| Crystal | Space group | System | Functional | Remark | Result |
|---|---|---|---|---|---|
| SmRu2Si2 | #139 | - | r2SCAN | - | ρ 8.01 g/cm3; signed distance to the hull of all other phases (positive above) -174 meV per atom; density of states at the Fermi energy 0.42 per eV per atom |
| Sc2InAl | Fm-3m | (211) surface | r2SCAN | - | specific surface energy 1.27 J m-2 |
| SrGa2(SeO3)4 | #2 | - | r2SCAN | - | magnetic moment per atom 0.00 μ_B/atom |
| Ca2Mn(OH)6 | #14 | - | r2SCAN+U | - | ρ 2.89 g/cm3; signed distance to the hull of all other phases (positive above) 14 meV per atom |
| BaNd2S4 | Pnma | - | r2SCAN with independent particles and HSE06's gap, where absorption reaches 1 per μm | 0.63 eV above the gap | optical absorption edge taken at α = 1 μm⁻¹ 3.10 eV |
| Nb2As4O11 | #2 | - | r2SCAN | - | formation energy per atom -1.90 eV atom⁻¹ |
| Sr2La2MgZr3O12 | #1 | - | HSE06 | - | theoretical energy gap 5.28 eV |
| UCoSn | #189 | - | r2SCAN | - | incompressibility 108 GPa |
| wolframite-type MgWO4 | P2/c | - | Meep, on r2SCAN with the gap of HSE06 | - | extinction ratio of the wire-grid polariser at a wavelength of 365 nm 0.0 dB; pass-axis transmittance of the wire grid at 365 nm 96 % |
| CuV2O6 | #2 | - | HSE06 | - | phonon mean-free-path at a normalised accumulated thermal conductivity of 0.5 at 300 K (Peierls–Boltzmann equation, HSE06) 4.1 nm; four-phonon scattering fraction for heat-carrying phonons at 300 K (BTE, HSE06) 22.0 % |
| CuAlSeS | #24 | - | HSE06 | - | theoretical E_g^dir 2.67 eV; theoretical fundamental gap including spin–orbit effects 2.65 eV |
| RbAs | #19 | - | AMSET without the carriers' screening of phonons (r2SCAN's bands fitted to HSE06's, with spin-orbit coupling) | - | fraction of electron scattering due to polar phonons in the pure crystal at 600 K 96 %; AMSET n-type PF_best/PF_worst at 600 K and the optimal doping for the best axis 9.8; n-type PF_max at 600 K (AMSET, best axis) 6.9 μW/(cm K²); electrical conductivity σ calculated with AMSET for 10¹⁹ cm⁻³ electron doping at 600 K 17 S/cm; electron mobility at n = 10¹⁹ cm⁻³ and 600 K (AMSET) 10 cm² V⁻¹ s⁻¹ |
| AlAsO3 | #148 | - | r2SCAN | - | formation energy per atom -2.30 eV atom⁻¹ |
| double perovskite Ba2MnMoO6 | Fm-3m | - | Boltzmann equation in r2SCAN+U | - | proportion of κ_lat due to intermode phonon tunnelling at 300 K (Boltzmann transport, r²SCAN+U) 9.94 %; mode-averaged phonon linewidth normalized by frequency at 300 K in r2SCAN with a Hubbard U correction 2.9 % |
| Pr2CuFeO6 | #14 | - | PBEsol+U, on the structure from r2SCAN+U | - | ε_∞ 21.59 |
| sulvanite-type Cu3VTe4 | - | - | a fit to the RPA's screening (on r2SCAN's bands) | - | range-separation parameter 1.22 Å⁻¹ |
| Tb7Cu3Te12 | #157 | temperature: 300 | r2SCAN | - | max. principal κ_L (300 K, BTE, r2SCAN) 1.85 W m-1 K-1; r2SCAN-BTE orientationally averaged lattice thermal conductivity at 300 K in the isotopically pure limit 1.64 W m-1 K-1; four-phonon scattering fraction for heat-carrying modes at 300 K from the Boltzmann transport equation with r2SCAN 6.1 %; thermal-conductivity-weighted median phonon mean free path at 300 K from r2SCAN BTE calculations 57.1 nm; lattice thermal conductivity along the a axis at 300 K from the Boltzmann transport equation with r2SCAN 1.85 W m-1 K-1; κ_lat,b (300 K, BTE, r2SCAN) 1.85 W m-1 K-1 |
| Sr4PdO6 | #167 | - | Boltzmann equation in the hybrid HSE06 | - | HSE06 BTE fraction of phonon thermal conductivity arising from intermode tunneling at 300 K 12.29 %; HSE06 Boltzmann-transport lattice thermal conductivity anisotropy (highest/lowest direction) at 300 K 1.25; HSE06 lattice thermal conductivity along the least conductive direction at 300 K 3.14 W m-1 K-1; mean frequency-normalised phonon linewidth at 300 K from HSE06 Boltzmann transport 2.02 %; orientationally averaged κ_ph at T = 300 K from the BTE with HSE06 force constants 3.40 W m-1 K-1 |
| Li2BeSiS4 | Pc | - | r2SCAN+rVV10 | - | G 29 GPa; Young's modulus of elasticity 73 GPa |
| NbWSe4 | #187 | - | rev-vdW-DF2 | - | volume per atom 21.3 Å³/atom |
| (30-31)-oriented CaCu5-type SrCu5 surface | - | - | r2SCAN | - | specific surface energy 1.13 J m-2 |
| RuSi2 | #64 | - | r2SCAN | - | 1/α at 30.4 nm (TDDFT) 29.8 nm; 1/α at 58.4 nm (TDDFT) 11.7 nm; TDDFT reflectance at 30.4 nm 0.56 %; TDDFT reflectance at 58.4 nm 29.7 % |
| Ag7Sn | Fm-3m | - | r2SCAN+rVV10 | - | magnetic moment per atom 0.00 μ_B/atom |
| ordered Hg0.5Zn0.5S | #160 | - | r2SCAN's bands fitted to HSE06's (with spin-orbit coupling) | - | band-gap energy of the bands employed, from HSE06 with spin-orbit coupling (SOC) 1.48 eV |